First-principles data

slab model of the tetragonal ZrO2 (112) surface (P42/nmc, free-standing, 8 cation layers), 3.6 × 3.6 × 5.2 Å cell setting, each surface with 1 × (2 N in place of 3 O) per 37 Å² cell / r2SCAN+rVV10 (remark: not checked against measurements; the bare film is only metastable; it may have no barrier to the lower form; only metastable) / energy change from the bare film (per 3 O replaced by 2 N, taking up NH3 and giving off H2O, negative if favorable): 4.458 eV / change in ionisation energy from the bare film (from the bulk band edge, mean of both faces): -1.06 eV
free-standing Hf0.5Zr0.5O2 slab (parent phase: polar orthorhombic Pca21, orientation: (011), cation layers: 8), 2 H2O adsorbed per side and 1 H⁺ moved to the negative side from the positive side for every 37 Å², alternately stacked Hf and Zr planes, polar direction parallel to c / one-shot HSE06 on r2SCAN+rVV10 orbitals and geometries (remark: not checked against measurements; the bare film is only metastable) / energy change from the bare film (per cell, taking up H2O, negative if favorable): -6.367 eV
a free-standing (111) film of 5 cation layers cut from cubic (Fm-3m) HfO2, with 2 × (O replaced by NH) on each face per 44 Å² cell / LDA on r2SCAN+rVV10 geometries (remark: not checked against measurements; the film left that phase as it relaxed, and what it became depends on the search; the bare film was held to its symmetry) / energy change from the bare film (per O replaced by NH, taking up NH3 and giving off H2O, negative if favorable): 0.794 eV